DFT results

[r2SCAN] MnNi2Al4 [R-3m], Ag substituting for Ni, 1 in 8: DOS near EF (about ±0.4 eV) = 0.383 states/eV per atom, spin polarisation of the electronic states near the Fermi level = -22.12 %, total spin magnetic moment of the cell = 8.686 μ_B, maximum site-projected spin moment = 3.113 μ_B
[AM05] tetragonal BiVLu2O8 [I-4] (remark: doubtful: it includes the strain energy of another functional's geometry): formation energy referenced to the I41/a phases of LuVO4 and LuBiO4 = 36.50 meV per atom
[PBEsol] tetragonal Cu4Mg2Ca [I4/mmm], neutral Cu vacancy (V(Cu)), 28-atom simulation cell, with respect to the elemental phases: E_form = 0.60 eV
[PBEsol] triclinic Cs4Se2Te3S [P1]: volume per atom = 39.5 Å³/atom
[HSE03] Y6Sb5Se [C2/m], (010) surface, 19.2 Å film (remark: doubtful: it includes the strain energy of another functional's geometry): surface energy per unit area = 1.14 J/m2
[r2SCAN] monoclinic Ag4SiCO6 [Pm]: volume per atom = 12.5 Å³/atom
[HSE12s] tetragonal NiIr2O6 [P42/mnm], (001) face, 18.5 Å thin film (remark: doubtful: it includes the strain energy of another functional's geometry): surface energy per unit area = 1.54 J/m2
[r2SCAN+D3(BJ)] V2Sn2S3Se5 [Cm], sheet, 1 layer: theoretical band gap = 0.00 eV
[r2SCAN] trigonal Ta2ScK3O9 [P-3m1], neutral O vacancy (V(O)) (next to 2 Ta), 30 atoms per supercell: average outward displacement of the defect's nearest neighbors = 0.267 Å, largest displacement of a host atom = 0.268 Å
[MS-B86bl] hexagonal GaNiZr [P-62m]: DOS near EF (about ±0.4 eV) = 0.468 states/eV per atom
[HSE06] monoclinic AgAsO3 [C2/m], (110) face, 12.2 Å thin film: theoretical band gap = 2.28 eV
[PBEsol] orthorhombic Pt5NiFe [Imm2]: mean Pt–neighbor distance (12 nearest neighbors) = 2.713 Å
[HSE06] rhombohedral Al4NiRh2 [R-3m], (0001) face, 6.7 Å thin film (remark: doubtful): WF = 4.16 eV
[PBEsol] tetragonal AuAgPd4Cr2 [I4/mmm]: E_f = 0.00 eV per atom
[MACE-MPA-0 (machine-learned potential)] monoclinic AgCu2Ni4Co5 [Cm]: ΘD (elastic) = 394.6 K
[r2SCAN+rVV10] orthorhombic Cr2Te2BrI [Pmm2], freestanding sheet, 1-layer slab (remark: doubtful: it includes the strain energy of another functional's geometry): E_f = -0.67 eV per atom
[MS-PBEl] MgNbPt2 [P4/mmm], (110) surface, 10.1 Å film: DOS near EF (about ±0.2 eV) = 0.613 states/eV per atom
[DSH] hexagonal dilithium peroxide, Be-for-Li substitution (Be(Li)) (site 2 of 2), on 1 of 16 sublattice sites: theoretical ε(lowest unoccupied) − ε(highest occupied) = 5.416 eV, total spin magnetic moment of the cell = 1 μ_B, maximum site-projected spin moment = 0.471 μ_B
[optB88-vdW] Ca3Sn [P63/mmc], (0001) surface, 8.3 Å film (remark: doubtful: it includes the strain energy of another functional's geometry): surface energy per unit area = 0.72 J/m2
[HSE06] HfTiS4 [P21], (100) surface, 11.6 Å film: average nearest-neighbor distance ⟨dNN⟩ = 2.388 Å, film thickness measured between the outermost atomic centers = 10.90 Å, minimum interatomic distance = 2.216 Å
[HSE06] rhombohedral Ti4C [R-3m], (10-11) face, 10.3 Å thin film (remark: doubtful: it includes the strain energy of another functional's geometry): surface energy per unit area = 2.26 J/m2
[LAK] orthorhombic hafnium titanate [Pnc2], Pd-for-Ti substitution (Pd(Ti)), on 1 of 4 sublattice sites: theoretical largest Eg near the Fermi energy = 1.889 eV, theoretical ε(lowest unoccupied) − ε(highest occupied) = 1.889 eV [experimental value: HfTiO4 (orthorhombic, Pbcn): optical gap = 3.42 eV (film, as deposited, indirect allowed transition, XPS Hf:Ti 0.48:0.52, optical absorption)]
[r2SCAN] monoclinic Sc4Y2P2As3Sb [Cm]: density ρ = 4.779 g cm⁻³, average nearest-neighbor distance ⟨dNN⟩ = 2.717 Å, a = 17.28 Å, length of lattice vector b = 3.966 Å, unit-cell parameter c = 7.975 Å, conventional unit-cell parameter β = 103.1 °
[r2SCAN] Tl4CdHgSe4 [P2/m]: CBM effective mass = 0.32 m_e
[LDA] C15 Co2Ti [Fd-3m], Be-for-Co substitution (Be(Co)), 25% Be doping: DOS near EF (about ±0.4 eV) = 0.988 states/eV per atom
[r2SCAN] orthorhombic WTi3Si8 [C222]: a = 8.199 Å, length of lattice vector b = 8.506 Å, unit-cell parameter c = 4.729 Å
[HSE06+D3] trigonal Al2Mg2Se3Te2 [P-3m1]: CBM effective mass = 0.31 m_e
[PBEsol+DMFT] tetragonal TiHfSi [P4/nmm], (001) face, 14.5 Å thin film: largest long-lived d-shell local moment in the paramagnetic state = 0.160 μ_B, largest instantaneous d-shell magnetic moment = 1.637 μ_B, quasiparticle mass enhancement = 1.107
[HSE06] FeCo5Al6 [Cmmm], neutral Al-on-Co antisite (site 3 of 3), 36-atom cell, from the pure elements (remark: doubtful: it includes the strain energy of another functional's geometry): E_form = 1.78 eV
[PET-OMat-S+D3(BJ) (machine-learned potential)] PbCd5Se6 [R3], Sb substituting for Se (site 2 of 4), 1 in 24: energy of substitution = 1.56 eV
[r2SCAN] tetragonal Cu2LuSi2 [I4/mmm], neutral Cu antisite on the Si site (Cu(Si)), 25 atoms per supercell: average outward displacement of the defect's nearest neighbors = 0.016 Å, largest displacement of a host atom = 0.040 Å
[PBEsol] hexagonal YbCsS2 [P63/mmc], As-for-S substitution (As(S)), on 1 of 16 sublattice sites: DOS near EF (about ±0.4 eV) = 3.053 states/eV per atom